Calculated properties

With TASK, we obtain for an In vacancy near where Al2O3 meets the cation-terminated (001) face of In0.5Ga0.5As (interface 2: lower cation-terminated In0.5Ga0.5As(001) against Al2O3, depth in In0.5Ga0.5As: 0.3 Å, nearest neighbors of site: 2 As + 3 O) (remark: one site in one model; shallow levels aren't counted; the defect moves or rebonds away from this site; includes a wider rearrangement of the stack) a preferred charge state in the p-type limit (Fermi level at the In0.5Ga0.5As VBM) of 1 e and a thermodynamically stable charge state at E_F = E_CBM in In0.5Ga0.5As of -1 e.